Simulation summary

Task: estimate the r2SCAN+U result for Co3Li7O10 (#12) (element: O).
Answer: principal EFG component V_zz at O -11.68 10²¹ V/m², EFG asymmetry parameter η at O 0.48, magnitude of e²qQ/h for ¹⁷O 7.23 MHz and ¹⁷O NQR frequency of the ±3/2 ↔ ±5/2 transition 2.08 MHz